DFT results

- amorphous SiO2 after drying, with exposed, strained Si and a free OH coverage of 1.4 per nm², reaction SiH3Cl → SiH3* + Cl* (opening one of the surface's Si-O bonds), surface cell area 1.45 nm², p = 10 Pa: transition-state theory on ωB97M-V//r²SCAN+rVV10 (remark: r2SCAN+rVV10 missed its lab check on sticking probabilities; an unconfirmed saddle; one patch of a glass that a learned potential made; the product can fall back, so it assumes a further step that takes 1 s; the slab has a lower form; with estimated vibrations) log10 of the net rate per site in s⁻¹ at 150 °C, ignoring competing reactions 1.2, log10 of the net rate per site in s⁻¹ at 250 °C, ignoring competing reactions -0.2, log10 of the net rate per site in s⁻¹ at 350 °C, ignoring competing reactions -2.1, log10 of the net rate per site in s⁻¹ at 450 °C, ignoring competing reactions -3.6